{"compound": "BiSbSe3", "space_group": "Cm, #8", "system": "2D sheet, 1 ML", "method": "r²SCAN+rVV10", "calculated VBM–CBM gap [eV]": 1.2}
{"compound": "(110) CoCuAl surface", "space_group": "F-43m, #216", "system": "film 9.7 angstroms in thickness", "method": "DFT (LDA)", "calculated VBM–CBM gap [eV]": 0.0}
{"compound": "Tl2CO", "space_group": "P3m1", "system": "(11-20) surface, 5.8 Å film", "method": "DFT-PBE", "surface energy γ [J/m²]": 0.6}
{"compound": "Sr2HfSnO6", "space_group": "I4/m", "system": "(100) surface, 5.8 Å film", "method": "DFT-PBE", "CBM depth below vacuum [eV]": 2.5}
{"compound": "(010) monoclinic copper(II) fluoride surface", "space_group": "P21/c, #14", "system": "film 9.3 angstroms in thickness", "method": "DFT-PBE", "remark": "doubtful", "average DOS within approximately ±0.2 eV of the Fermi level [states/eV per atom]": 1.152}
{"compound": "hexagonal-diamond Ge", "space_group": "P63/mmc", "system": "(0001) surface, 13.2 Å film, hydrogen-capped", "method": "DFT-PBEsol", "slab thickness between the outermost non-H nuclei [Å]": 10.63, "d_min (non-H atoms only) [Å]": 2.444}
{"compound": "akimotoite (magnesium metasilicate)", "space_group": "R-3, #148", "system": "(0001) slab, film 9.2 angstroms in thickness", "method": "PBE+D3(BJ)", "surface energy γ [J/m²]": 1.5}
{"compound": "Bi2Te2Se", "space_group": "R-3m, #166", "method": "DFT (LDA)", "atomic volume [A^3/atom]": 31}
{"compound": "Mo3CP2", "space_group": "R32", "method": "DFT (r2SCAN)", "average DOS within approximately ±0.4 eV of the Fermi level [states/eV per atom]": 0.423}
{"compound": "niobium diarsenide", "space_group": "C2/m, #12", "system": "neutral Nb vacancy, simulation box of 36 atoms", "method": "DFT-PBE", "mean outward NN displacement Δr around the defect [Å]": -0.002, "maximum atomic displacement in the host lattice [Å]": 0.114}
{"compound": "BaCdOSe", "space_group": "Pm, #6", "method": "DFT (r2SCAN)", "direction-averaged hole mass mh (harmonic mean) [mₑ]": 0.504}
{"compound": "MoAg", "space_group": "P21/m, #11", "system": "Nb atom occupying a Mo lattice site, 1 out of 16", "method": "DFT-PBEsol", "average DOS within approximately ±0.4 eV of the Fermi level [states/eV per atom]": 0.564}